| Crystal | Symmetry | Functional | Remark | Result |
|---|---|---|---|---|
| MgCdSnS3 | P3m1 | GGA-PBEsol | - | harmonic mean of the directional hole effective masses 0.526 m_e; Hill shear modulus 33.42 GPa; Young's modulus E in the Hill approximation 87.17 GPa; elastic stiffness constant C11 116.3 GPa; elastic stiffness constant C12 49.37 GPa |
| zinc cyanamide | R-3m | DFT-LDA | doubtful | harmonic mean of the directional hole effective masses 0.840 m_e |